Computed values

r²SCAN+rVV10 with HSE06 band edges run on monoclinic AlNbO4(001) covered by cubic ThRh3(100) (remark: this method failed a lab check: a barrier's change between two metals on one substrate) finished: electron barrier = 0.96 eV, hole barrier = 4.15 eV
dielectric-dependent PBE0 run on a-Ge0.7Al0.3O1.85/GaN stack (remark: a learned potential made the glass) finished: computed insulator gap = 6.758 eV